rhombohedral Pd3Te2 (0001) (R32), 10.6 Å film
functional: PET-OMat-S (machine-learned potential)
surface energy per unit area: 0.86 J/m2